filled β-Mn-type Mo3Pt2N was studied in r²SCAN (remark: metallic, and in good metals electrons carry most of the heat), where its B/G equals 2.26, its longitudinal sound velocity equals 5.95 km s⁻¹, its transverse elastic wave velocity v_t equals 3.14 km s⁻¹, its Debye sound velocity v_D equals 3.51 km s⁻¹, its Debye temperature (Θ_D) equals 440 K and its minimal lattice thermal conductivity (k_min) equals 1.2 W/(m K).
Within r2SCAN+rVV10, BaSrGeS4 [P21/m] is found to have an electron band mass of 1.10 m_e.
Within r²SCAN, V5Ge2Si [I4/mcm] is found to have a Si 3p electron count per atom (filled states) of 3.1 and an E_F-referenced center of mass of the occupied Si 3p partial DOS of -4.37 eV.
KNi(SeO4)2 [P-1] was studied in r2SCAN+U, where its net magnetic moment μ equals 0.00 Bohr magnetons per atom.
Tl2CeO2F2 [I4/mmm] was studied in r²SCAN, where its ΔH_f equals -2.55 eV atom⁻¹.
Within r²SCAN, Y6P5 [C2/m] is found to have a calculated bandgap energy of 0.00 eV.
Within r2SCAN+rVV10, PtTiS4 [C2/m] is found to have an electron band mass of 0.52 m_e.
Within r2SCAN+U, CuSeO4·H2O [P-1] is found to have an electric field gradient V_zz at Se of -2.16 ×10²¹ V/m² and an EFG asymmetry (Se) of 0.79.
Within r²SCAN, Th2FeB10 [Pbam] is found to have a density of states at the Fermi energy including spin-orbit interaction of 0.22 per eV per atom.
Within r2SCAN+U, Sr2ZrVO6 [P21/c] is found to have a hydrostatic pressure coefficient of the energy gap of -12.3 meV/GPa, a calculated band gap volume deformation potential of 2.12 eV, a logarithmic volume derivative of the magnetic moment of 0.43 and an incompressibility K of 172 GPa.
Sc5Rh4Al [P4/mmm] was studied in r²SCAN, where its nearest-neighbour Sc–Rh distance equals 2.76 Å and its nearest-neighbour Sc–Al distance equals 2.92 Å.
CuPO3 [C2/m] was studied in r²SCAN, where its Cu 3d electron count per atom (filled states) equals 9.7, its occupied Cu 3d band centre relative to the VBM equals -1.14 eV, its P 3p electron count per atom (filled states) equals 1.1, its occupied P 3p band centre relative to the VBM equals -8.57 eV, its O 2p electron count per atom (filled states) equals 4.8 and its occupied O 2p band centre relative to the VBM equals -6.32 eV.
LaRuGa4 [Cmcm] was studied in r²SCAN, where its reflectance at 450 nm equals 57 %, its reflectance at 550 nm equals 59 %, its reflectance at 633 nm equals 59 % and its reflectance at 650 nm equals 58 %.
C24H32N10NiO10 [P-1] was studied in r2SCAN+rVV10, where its Ni 3d electron count per atom (filled states) equals 8.3, its occupied Ni 3d band centre relative to the VBM equals -1.47 eV, its C 2p electron count per atom (filled states) equals 2.6, its occupied C 2p band centre relative to the VBM equals -5.63 eV, its O 2p electron count per atom (filled states) equals 4.9 and its occupied O 2p band centre relative to the VBM equals -4.21 eV.
Within r²SCAN, Mn2FeIr9 [P4/mmm] is found to have a calculated bandgap energy of 0.00 eV.
Ca8RhPd2 [Cm] was studied in r²SCAN, where its avg. Bader charge (Ca) equals 1.09 e, its avg. Bader charge (Rh) equals -3.06 e and its avg. Bader charge (Pd) equals -2.82 e.